Simulation summary

Within DFT (r2SCAN), Zn₁₁MnZr (C2/m, monoclinic) is found to have a resistivity–mean free path product along the worst axis of 41.2 ×10⁻¹⁶ Ω m².

ZrTi4Ni2 (Cmmm) was studied in DFT (r2SCAN), where its resistivity–mean free path product along the worst axis equals 23.3 ×10⁻¹⁶ Ω m².

RhMoV₂ (P4/mmm, tetragonal) was studied in DFT (r2SCAN), where its resistivity–mean free path product along the worst axis equals 9.34 ×10⁻¹⁶ Ω m² and its transport spin polarization equals 14 %.

Ni₅ScSi₂ (Immm, orthorhombic) was studied in DFT (r2SCAN), where its resistivity–mean free path product along the worst axis equals 21.1 ×10⁻¹⁶ Ω m².

Within DFT (r2SCAN), Ni₈GeAs₂ (C2/m, monoclinic) is found to have a resistivity–mean free path product along the worst axis of 16.9 ×10⁻¹⁶ Ω m².

Ta₃ZrCa₄N₈ (R-3m, rhombohedral) was studied in DFT (r2SCAN), where its resistivity–mean free path product along the worst axis equals 21.5 ×10⁻¹⁶ Ω m².

Sr6AgIn5 (Cmmm) was studied in DFT (r2SCAN), where its resistivity–mean free path product along the worst axis equals 20.3 ×10⁻¹⁶ Ω m².

Al₂IrCa (Pnma, orthorhombic) was studied in DFT (r2SCAN), where its resistivity–mean free path product along the worst axis equals 93.4 ×10⁻¹⁶ Ω m².

Ba2PdZn6 (P-3m1) was studied in DFT (r2SCAN), where its resistivity–mean free path product along the worst axis equals 16.8 ×10⁻¹⁶ Ω m².

MnAgBaSe₃ (P2₁/m, monoclinic) was studied in DFT (r2SCAN), where its resistivity–mean free path product along the worst axis equals 351 ×10⁻¹⁶ Ω m² and its transport spin polarization equals 95 %.

Within DFT (r2SCAN), Ga₅AgRu₄ (P4/mmm, tetragonal) is found to have a resistivity–mean free path product along the worst axis of 27.7 ×10⁻¹⁶ Ω m².

Zr₄C₂BiAs (P-6m2, hexagonal) was studied in DFT (r2SCAN), where its resistivity–mean free path product along the worst axis equals 73.6 ×10⁻¹⁶ Ω m².

Within DFT (r2SCAN), ZnScSb₂ (Cm, monoclinic) is found to have a resistivity–mean free path product along the worst axis of 30.6 ×10⁻¹⁶ Ω m².

Y₆TeSe₃S₂ (C2/m, monoclinic) was studied in DFT (r2SCAN), where its resistivity–mean free path product along the worst axis equals 30.0 ×10⁻¹⁶ Ω m².

Within DFT (r2SCAN), Cu₂LuSi₂ (I4/mmm, tetragonal) is found to have a resistivity–mean free path product along the worst axis of 18.6 ×10⁻¹⁶ Ω m².

Pt5Cu4Ga (P4/mmm) was studied in DFT (r2SCAN), where its resistivity–mean free path product along the worst axis equals 13.1 ×10⁻¹⁶ Ω m².

K3Mn2O8 (R-3m) was studied in r²SCAN+U, where its resistivity–mean free path product along the worst axis equals 201 ×10⁻¹⁶ Ω m² and its transport spin polarization equals 100 %.

Sn₂RhMg₆ (P-62m, hexagonal) was studied in DFT (r2SCAN), where its resistivity–mean free path product along the worst axis equals 22.9 ×10⁻¹⁶ Ω m².

Ti₄PdS₈ (R-3m, rhombohedral) was studied in DFT (r2SCAN), where its resistivity–mean free path product along the worst axis equals 68.5 ×10⁻¹⁶ Ω m².

Within DFT (r2SCAN), Pt₄ZrSc₃ (I4/mmm, tetragonal) is found to have a resistivity–mean free path product along the worst axis of 8.62 ×10⁻¹⁶ Ω m².

Au₅Pd₄Fe (C2/m, monoclinic) was studied in DFT (r2SCAN), where its resistivity–mean free path product along the worst axis equals 16.7 ×10⁻¹⁶ Ω m² and its transport spin polarization equals 43 %.

LaPtAuSn2 (P4/nmm) was studied in DFT (r2SCAN), where its resistivity–mean free path product along the worst axis equals 25.8 ×10⁻¹⁶ Ω m².

InPdY (P-62m, hexagonal) was studied in DFT (r2SCAN), where its resistivity–mean free path product along the worst axis equals 25.5 ×10⁻¹⁶ Ω m².

Within DFT (r2SCAN), IrWTa₁₄ (Cmmm, orthorhombic) is found to have a resistivity–mean free path product along the worst axis of 13.2 ×10⁻¹⁶ Ω m².